r²SCAN predicts that PbTaSe2 (P-6m2, no. 187) (r2SCAN-optimized geometry) (remark: the lattice has imaginary phonons at 295 K in one or more functionals) has a (ρ₀λ)_a, constant mean free path of 14.8 ×10⁻¹⁶ Ω m², a ρλ along the c axis at constant λ of 52.1 ×10⁻¹⁶ Ω m² and a product of bulk resistivity and electron mean free path ρ0λ (constant λ, conductivity averaged over directions) of 19.5 ×10⁻¹⁶ Ω m². r2SCAN+SOC gives full-Heusler Ni2ZrGa (r2SCAN-optimized geometry) (remark: the lattice has imaginary phonons at 295 K in one or more functionals) a ρ₀λ figure of merit in the constant-mean-free-path approximation of 10.1 ×10⁻¹⁶ Ω m². r²SCAN predicts that SrCu2Si2 (I4/mmm, no. 139) (remark: not checked against measurements) has a (ρ₀λ)_a, constant mean free path of 13.9 ×10⁻¹⁶ Ω m², a ρλ along the c axis at constant λ of 10.3 ×10⁻¹⁶ Ω m² and a product of bulk resistivity and electron mean free path, averaged over current directions, with constant mean free path of 12.5 ×10⁻¹⁶ Ω m². GGA-PBEsol predicts that ScNi2Si2 (I4/mmm, no. 139) (r2SCAN-optimized geometry) has a (ρ₀λ)_a, constant mean free path of 11.2 ×10⁻¹⁶ Ω m², a ρλ along the c axis at constant λ of 6.57 ×10⁻¹⁶ Ω m² and a product of bulk resistivity and electron mean free path ρ0λ (constant λ, conductivity averaged over directions) of 9.08 ×10⁻¹⁶ Ω m².